Simulation summary

formula; symmetry; functional; E(VB) − E(VB−1) [eV]
BaHf(PO4)2; No. 147; r²SCAN; 0.00
C8H12Li2N2O13; No. 11; r2SCAN+rVV10; 0.00